{"compound": "AlPS2Se2", "space_group": "P-4", "method": "PET-MAD-S 1.6+D3(BJ) (machine-learned potential)", "Voigt–Reuss–Hill shear modulus [GPa]": 10.05, "Hill-averaged Young's modulus [GPa]": 25.51, "elastic stiffness constant C11 [GPa]": 64.32, "elastic stiffness constant C12 [GPa]": 1.84, "elastic stiffness constant C13 [GPa]": 11.02, "elastic stiffness constant C33 [GPa]": 16.41}
{"compound": "MnAlSi", "space_group": "P4/nmm", "method": "SevenNet-0 (machine-learned potential)", "Voigt–Reuss–Hill shear modulus [GPa]": 22.71, "Hill-averaged Young's modulus [GPa]": 64.47, "elastic stiffness constant C11 [GPa]": 160.4, "elastic stiffness constant C12 [GPa]": 82.70, "elastic stiffness constant C13 [GPa]": 134.6, "elastic stiffness constant C33 [GPa]": 294.1}
{"compound": "Fe2Co4MnNi", "space_group": "P4/mmm", "system": "1/1 SL", "method": "MEAM (force field)", "Voigt–Reuss–Hill shear modulus [GPa]": 76.04, "Hill-averaged Young's modulus [GPa]": 202.8, "elastic stiffness constant C11 [GPa]": 270.1, "elastic stiffness constant C12 [GPa]": 149.4, "elastic stiffness constant C13 [GPa]": 181.6, "elastic stiffness constant C33 [GPa]": 266.9}
{"compound": "Cd3HgS2Te2", "space_group": "P3m1", "method": "DFT-LDA", "remark": "doubtful", "Voigt–Reuss–Hill shear modulus [GPa]": 12.77, "Hill-averaged Young's modulus [GPa]": 35.42, "elastic stiffness constant C11 [GPa]": 68.08, "elastic stiffness constant C12 [GPa]": 48.11, "elastic stiffness constant C13 [GPa]": 37.15, "elastic stiffness constant C33 [GPa]": 87.13}
{"compound": "PdAs2", "space_group": "C2/c", "method": "MACE-MPA-0 (machine-learned potential)", "Voigt–Reuss–Hill shear modulus [GPa]": 36.28, "Hill-averaged Young's modulus [GPa]": 94.73, "Poisson's ratio (Hill)": 0.305, "polycrystalline longitudinal sound velocity [km s⁻¹]": 4.316, "transverse wave speed cT in a polycrystalline solid [km s⁻¹]": 2.284, "Debye characteristic temperature from elastic data [K]": 278.2}
{"compound": "MoWSi2C4", "space_group": "P3m1", "system": "1/1 SL", "method": "MACE-MPA-0 (machine-learned potential)", "Voigt–Reuss–Hill shear modulus [GPa]": 92.08, "Hill-averaged Young's modulus [GPa]": 235.3, "highest Γ-point phonon frequency of the simulation cell [cm⁻¹]": 681.3}
{"compound": "CrFeC2", "space_group": "P-6m2", "method": "PET-OMat-S (machine-learned potential)", "Voigt–Reuss–Hill shear modulus [GPa]": 88.54, "Hill-averaged Young's modulus [GPa]": 237.3, "highest Γ-point phonon frequency of the simulation cell [cm⁻¹]": 680.6, "Poisson's ratio (Hill)": 0.340, "polycrystalline longitudinal sound velocity [km s⁻¹]": 7.953, "transverse wave speed cT in a polycrystalline solid [km s⁻¹]": 3.914}
{"compound": "NbTiN2", "space_group": "P-3m1", "method": "MACE-MPA-0 (machine-learned potential)", "Voigt–Reuss–Hill shear modulus [GPa]": 158.7, "Hill-averaged Young's modulus [GPa]": 410.7, "elastic stiffness constant C11 [GPa]": 569.4, "elastic stiffness constant C12 [GPa]": 204.8, "elastic stiffness constant C13 [GPa]": 207.3, "elastic stiffness constant C33 [GPa]": 611.4}
{"compound": "Sn4S4SeTe3", "space_group": "Cm", "method": "SevenNet-0 (machine-learned potential)", "Voigt–Reuss–Hill shear modulus [GPa]": 10.19, "Hill-averaged Young's modulus [GPa]": 26.92, "Poisson's ratio (Hill)": 0.321, "polycrystalline longitudinal sound velocity [km s⁻¹]": 2.729, "transverse wave speed cT in a polycrystalline solid [km s⁻¹]": 1.401, "Debye characteristic temperature from elastic data [K]": 153.1}
{"compound": "HfZrS2Se2", "space_group": "P3m1", "system": "1/1 SL", "method": "rev-vdW-DF2", "Voigt–Reuss–Hill shear modulus [GPa]": 26.67, "Hill-averaged Young's modulus [GPa]": 65.17, "elastic stiffness constant C11 [GPa]": 133.3, "elastic stiffness constant C12 [GPa]": 26.92, "elastic stiffness constant C13 [GPa]": 10.77, "elastic stiffness constant C33 [GPa]": 43.19}
{"compound": "AlInGaSb3", "space_group": "Pmn2_1", "system": "2/2 SL", "method": "MACE-MPA-0 (machine-learned potential)", "Voigt–Reuss–Hill shear modulus [GPa]": 22.09, "Hill-averaged Young's modulus [GPa]": 57.15, "Poisson's ratio (Hill)": 0.294, "empirically estimated Vickers hardness [GPa]": 3.335, "polycrystalline longitudinal sound velocity [km s⁻¹]": 3.879, "transverse wave speed cT in a polycrystalline solid [km s⁻¹]": 2.096}
{"compound": "NbSiC2", "space_group": "P63mc", "method": "PET-OMat-S (machine-learned potential)", "Voigt–Reuss–Hill shear modulus [GPa]": 82.73, "Hill-averaged Young's modulus [GPa]": 216.1, "elastic stiffness constant C11 [GPa]": 323.5, "elastic stiffness constant C12 [GPa]": 113.0, "elastic stiffness constant C13 [GPa]": 109.2, "elastic stiffness constant C33 [GPa]": 361.9}